DFT results

With optB86b-vdW on r2SCAN geometries, we obtain for vacancy-assisted Ga migration in molybdenum disilicide [#139] (on Si's site, paired with a vacancy of Si) (remark: the same calculation in r2SCAN missed its lab check; may not be converged with the cell's size) an activation energy of diffusion at a fixed vacancy concentration of 0.68 eV.
With r2SCAN+rVV10//rev-vdW-DF2, we obtain for Al(C2H5)I on the Al-terminated (110) surface of D0₂₃ ZrAl3 (remark: the same calculation in rev-vdW-DF2 missed its lab check; some starts fell apart, so it may be short-lived) a formation energy (against Al(s), CH4(g), HI(g) and H2(g)) of -0.93 eV.